Simulation summary

AM05+U gives V2TaNbO8 in Pm (remark: doubtful: it includes the strain energy of another functional's geometry) an energy of mixing from VNbO4 and VTaO4 in the Pmn21 structure of -4.910 meV/atom. DFT-r2SCAN predicts that tetragonal PtCuAl2 in P4mm, No. 99 has a lattice constant a of 2.808 Å and a lattice constant c of 7.239 Å. MACE-MPA-0 (machine-learned potential) predicts that V_{As}[0] (next to 1 Al) in orthorhombic Ba3AlAs3 in Cmce, No. 64 (28-atom cell, μi = μi(pure element)) has a formation energy of 2.88 eV. LAK predicts that orthorhombic dipotassium monofluorophosphate in Pnma, No. 62 has an electron effective mass of 0.52 m_e. rev-vdW-DF2 gives CdSnCl4 in C2/m a volume of 27.1 Å³/atom. r²SCAN+D3(BJ) gives V_{Se}[0] (site 2 of 4) in trigonal WMoS2Se2 in P3m1, No. 156 (36-site supercell) a mean outward shift of the defect site's first shell of neighbours of -0.064 Å and a largest shift of a host atom of 0.071 Å. DFT-PBE gives CdZnGe2O6 in R3 a volume of 11.3 Å³/atom. HSE06@PBE gives the monoclinic SnGe4Se2Te3 (010) surface in Cm, No. 8 (film thickness 8.2 Å) (remark: doubtful) a theoretical smallest direct gap of 1.136 eV. DFT-PBEsol gives the (11-20) surface of CuYOS in R3m (11.4 Å film) a mean distance to the nearest neighbour of 2.159 Å, a distance between the film's outermost nuclei of 10.43 Å and a shortest distance between two atoms of 2.035 Å. DFT (LDA) predicts that the (11-20) surface of wurtzite BeSe in P63mc (3.7 Å film) has an ionization potential of 6.68 eV. PET-OMAD-S (machine-learned potential) gives V_{Mo}[0] (next to 3 S and 3 Te) in trigonal TiMo3S4Te4 in P3m1, No. 156 (36-atom cell, μi = μi(pure element)) (remark: doubtful: it includes the strain energy of another functional's geometry) a formation energy of 3.55 eV. B3LYP predicts that the (11-20) surface of ScInAl2N4 in P3m1 (6.6 Å film) has an ionization potential of 5.60 eV. DFT-PBE gives tetragonal Pb2SeS in P4/mmm, No. 123 a lattice constant a of 4.321 Å, a lattice constant c of 6.105 Å, a density of 7.655 g/cm³, a mean distance to the nearest neighbour of 3.052 Å and a shortest distance between two atoms of 3.052 Å. DFT-PBEsol predicts that V_{Ba}[0] (site 3 of 3) in hexagonal Ba4Nb2O9 in P63/m, No. 176 (30-site supercell) has a net spin moment of the cell of 1.996 μB and a largest spin moment on one atom of 0.217 μB. DFT-PBEsol gives a (001) slab of lautite (CuAsS) (film thickness 8.1 Å) a mean distance to the nearest neighbour of 2.206 Å, a distance between the film's outermost nuclei of 6.982 Å and a shortest distance between two atoms of 2.128 Å. PBE+D3(BJ) gives V_{W}[0] (site 2 of 2) in orthorhombic NbW2MoS8 in Pmm2, No. 25 (24-site supercell) a density of states within about 0.4 eV of the Fermi level of 0.588 states/eV per atom. DFT-PBEsol gives the orthorhombic NbTiO4 (100) surface in Cmmm, No. 65 (film thickness 6.7 Å) (remark: doubtful: it includes the strain energy of another functional's geometry) a surface energy of 0.76 J/m2. rVV10 gives Re_{Mo} in hexagonal NbMoS4 in P-6m2, No. 187 (+3% biaxial strain in the (0001) plane, 1/4 doping) a lattice constant a of 3.323 Å, a lattice constant c of 12.17 Å, a mean distance from the doped site to its 6 nearest neighbours of 2.439 Å and a change in volume per atom of -0.854 %. DFT-PBE predicts that Al_{Si} (next to 1 Si and 3 Sn) in trigonal Si2GeSn in P3m1, No. 156 (site fraction 1/18) (remark: doubtful) has a net spin moment of the cell of 0.497 μB and a largest spin moment on one atom of 0.032 μB. DFT-r2SCAN gives the monoclinic Ti3CN2 (100) surface in C2/m, No. 12 (film thickness 4.5 Å) a work function of 3.74 eV. PW91 gives the (10-10) surface of GeTe in P63/mmc (7.4 Å film) an electron affinity of 4.16 eV. Measurements on GeTe (R3m) find an electron affinity of 4.2 eV (2e+20 carriers per cm³, from Al-Al2O3-GeTe junction, tunnelling). DFT-PBEsol gives YLuAl2O6 in R3 a density of 6.176 g/cm³, a mean distance to the nearest neighbour of 1.996 Å, a lattice constant a of 5.294 Å, a lattice constant c of 13.75 Å and a mean distance from Al to its 6 nearest neighbours of 1.974 Å. vdW-DF2 predicts that the tetragonal divanadium nitride (110) surface in I41/amd, No. 141 (film thickness 7.0 Å) has a surface energy of 2.51 J/m2. DFT (LDA) predicts that the zincblende tin carbide (110) surface (H-terminated 7.1 Å slab) has a theoretical band gap of 2.15 eV.